DFT results

| Crystal | Space group | Theory | Remark | Mixing energy relative to CdP2 and ZnP2 in the I4122 structure [meV/atom] |
|---|---|---|---|---|
| ZnCdP4 | F222 | HSE03 | doubtful: it includes the strain energy of another functional's geometry | -1.763 |